Compound; Method; Surface energy [J/m²]; Clearing potential [eV]; Distance to a phase boundary [eV]; Segregation energy [eV]
(001) surface of Sn-containing Si at +3% strain and a relative Cl chemical potential of −0.1 eV; DFT (r2SCAN); 0.479; -1.02; 0.90; -0.0849